Computed values

Formula & Symmetry & System & Method & Remark & Result \\
\hline
m-hafnia & - & C_O, charge +4, on the O site with 3 Hf at 2.04 to 2.14 Å, atom: O with 1 C at 1.31 Å and 3 Hf at 2.22 to 2.59 Å, 1.3 Å from the defect & r2SCAN & - & ground-state Bader charge of O -1.30 e; shift in the QTAIM atomic charge of O from its value in the defect-free crystal -0.01 e \\
HfZrO4 & Pc & vacancy of O next to a vacancy of O, polar orthorhombic phase, Hf and Zr in alternate (001) planes, charge 0, on the O site with 2 Hf at 2.12 to 2.24 Å and 2 Zr at 2.15 to 2.26 Å, atom: O with 2 Hf at 2.10 to 2.17 Å and 2 Zr at 2.16 to 2.33 Å, 2.4 Å from the defect & r2SCAN & the vacancy's electrons may be shared out unevenly & ground-state Bader charge of O -1.36 e; shift in the QTAIM atomic charge of O from its value in the defect-free crystal -0.02 e \\
hydroxyl-terminated α-Al2O3(0001) at a bridging OH coverage of 15.3 nm⁻² & - & O atom (in CH3O3S, which has no bond to the surface; bonded to S; accepting 2 H bonds from O) of reacted MeSO3H (split into CH3O3S (with no bond to the surface) and H (on O)), surface coverage 0.73 nm⁻² & r2SCAN on r2SCAN+rVV10 geometries & other products may be lower & ground-state Bader charge of O -1.37 e; QTAIM charge of O in the presence of the core hole, including the hole's charge -0.77 e; adsorbate Bader electron gain in the core-hole state (overstates charge transfer) 0.12 \\
alpha-quartz SiO2 & P3221 & C on Si's site next to interstitial H, charge -1 & r2SCAN & - & net Bader charge of one oxygen atom located 3.4 Å from the centre of the defect -1.62 e; net Bader charge of one oxygen atom located 3.5 Å from the centre of the defect -1.62 e; net Bader charge of one oxygen atom located 3.6 Å from the centre of the defect -1.62 e; net Bader charge of one oxygen atom located 3.8 Å from the centre of the defect -1.62 e; net Bader charge of one oxygen atom located 4.1 Å from the centre of the defect -1.62 e; net Bader charge of one silicon atom located 4.3 Å from the centre of the defect 3.23 e \\
bare Ru(0001) & - & O atom (bonded to H and S) of intact adsorbed MeSO3H, coverage 0.99 per nm² & r2SCAN on r2SCAN+rVV10 geometries & at best metastable, as a reacted form is lower & ground-state Bader charge of O -1.30 e; QTAIM charge of O in the presence of the core hole, including the hole's charge -0.82 e; adsorbate Bader electron gain in the core-hole state (overstates charge transfer) 0.64 \\
m-phase HfO2(010) film between TiN(001) contacts & - & O atom (bonded to 3 Hf at 2.01 to 2.25 Å; 2.8 Å from the defect's centre; 3.0 Å into the monoclinic HfO2(010) from the electrode's outer plane) at a Ti vacancy (in the electrode's outer plane) in a stack & r2SCAN & one small model of the interface; the stack has a lower, rebuilt form & ground-state Bader charge of O -1.29 e; on-site electron population difference, core-hole state minus ground state, in bands within ~1 eV of EF 0.00 \\
amorphous InGaZnO4 with a surface OH density of 6.9 nm⁻² & - & surface O atom (bonded to 2 Zn, and to Al of the adsorbate; 0.2 Å below the adsorbate-free surface's top heavy atom) beside the adsorbed product of the step O-AlCl2* + H2O → O-AlCl(OH)* + HCl (earlier: AlCl3 monomer binds at O-H and loses Cl as HCl), surface coverage 0.86 nm⁻² & r2SCAN on r2SCAN+rVV10 geometries & one small patch, and a learned potential made the glass; the surface is metastable, as it has a lower form; the product may have lower forms & ground-state Bader charge of O -1.43 e; QTAIM charge of O in the presence of the core hole, including the hole's charge -0.84 e \\
bare Si(100), with buckled dimers (p(2×2)) & - & O atom (bonded to S, and to Si of the surface) of intact adsorbed SOCl2, coverage 0.85 per nm² & r2SCAN on r2SCAN+rVV10 geometries & at best metastable, as a reacted form is lower; a bond of the surface opens & ground-state Bader charge of O -1.35 e \\
β-gallium(III) oxide & - & (Va_O + N_O) complex, charge +1, on the Ga site with 4 O at 1.84 to 1.87 Å, the O site with 4 Ga at 1.87 to 2.08 Å and the O site with 4 Ga at 1.87 to 2.08 Å, atom: O with 4 Ga at 1.89 to 2.06 Å, 2.1 Å from the defect & r2SCAN & - & ground-state Bader charge of O -1.31 e; shift in the QTAIM atomic charge of O from its value in the defect-free crystal -0.01 e \\
hexagonal lanthana & P-3m1 & (Va_La + N_O) complex, +2 charge state, on the oxygen site with 4 lanthanum neighbors between 2.37 and 2.45 Å & r2SCAN & - & net Bader charge of one oxygen atom located 1.6 Å from the centre of the defect -0.76 e; net Bader charge of one oxygen atom located 2.0 Å from the centre of the defect -0.70 e; net Bader charge of one oxygen atom located 3.0 Å from the centre of the defect -1.40 e; net Bader charge of one oxygen atom located 3.1 Å from the centre of the defect -1.32 e; net Bader charge of one lanthanum atom located 3.2 Å from the centre of the defect 2.09 e; net Bader charge of one oxygen atom located 3.3 Å from the centre of the defect -1.41 e \\
monoclinic zirconium dioxide & - & Li_Zr, charge -3, atom: O with 2 Zr at 1.97 to 2.05 Å and 1 Li at 2.02 Å, 2.0 Å from the defect & r2SCAN & - & ground-state Bader charge of O -1.27 e; shift in the QTAIM atomic charge of O from its value in the defect-free crystal 0.03 e \\
c-indium(III) oxide & - & P_O, in the q = +1 charge state & r2SCAN & - & net Bader charge of one oxygen atom located 4.4 Å from the centre of the defect -1.27 e \\
ZnO(0001) (wurtzite, hydroxylated, 5.6 bridging OH/nm²) & - & O atom (bonded to H and C, and to Zn of the surface; donating an H bond to O) of intact adsorbed MeOH, surface coverage 0.92 nm⁻² & r2SCAN on r2SCAN+rVV10 geometries & the slab has an unscreened polarization field; a bond of the surface opens & ground-state Bader charge of O -1.24 e; QTAIM charge of O in the presence of the core hole, including the hole's charge -0.73 e; adsorbate Bader electron gain in the core-hole state (overstates charge transfer) 0.22 \\
Ti3AlC(001)–amorphous HfO2–Ti3AlC(001) junction & - & O atom (bonded to 1 Al at 1.87 Å and 2 Hf at 2.10 to 2.11 Å; bonded to the added Al; 2.0 Å into the amorphous HfO2 from the electrode's outer plane) at Al on Ti's site (in the electrode's outer plane) in a stack & r2SCAN & one small model of the interface; the stack's own moments are left out & ground-state Bader charge of O -1.53 e; on-site electron population difference, core-hole state minus ground state, in bands within ~1 eV of EF 0.00 \\
anatase (titanium dioxide) & - & (Y_Ti + F_O) complex, charge 0, atom: O with 2 Ti at 1.91 to 1.92 Å and 1 Y at 2.23 Å, 2.2 Å from the defect & r2SCAN & - & ground-state Bader charge of O -1.20 e; shift in the QTAIM atomic charge of O from its value in the defect-free crystal -0.04 e \\
(111)-oriented CoSi2 with a bare surface ending in the atomic planes Si, Co, Si & - & O atom (in C4CoO4; bonded to C, and to Si of the surface) of reacted Co2(CO)8 (split into 2 × C4CoO4 (on Co and Si)), surface coverage 0.91 nm⁻² & r2SCAN on r2SCAN+rVV10 geometries & other products may be lower & ground-state Bader charge of O -1.32 e; QTAIM charge of O in the presence of the core hole, including the hole's charge -0.83 e; adsorbate Bader electron gain in the core-hole state (overstates charge transfer) 0.82 \\